Simulation summary

1. amorphous SiO$_{2}$ surface bearing 4.1 OH groups per nm², reaction O-[C3H9Si]* + Mo(NtBu)2(NMe2)2 → O-Mo(NtBu)2(NMe2)* + [C3H9Si]NMe2 (Mo(NtBu)2(NMe2)2 = bis(tert-butylimido)bis(dimethylamido)molybdenum) at a full inhibitor layer of (dimethylamino)trimethylsilane (bound by SiMe3(NMe2) + H* → SiC3H9* + C2H7N; 2.8 per nm²), less one molecule per cell,, in-plane cell area 1.45 nm², pressure of the gas 10 Pa: transition-state theory on ωB97M-V//r²SCAN+rVV10 (remark: not checked against measurements; an unconfirmed saddle; one patch of a glass that a learned potential made; the slab has a lower form; with estimated vibrations) log10 of the site-normalized net reaction rate in s⁻¹ at 150 °C, with competing channels neglected -20.0, log10 of the site-normalized net reaction rate in s⁻¹ at 250 °C, with competing channels neglected -17.1, log10 of the site-normalized net reaction rate in s⁻¹ at 350 °C, with competing channels neglected -15.1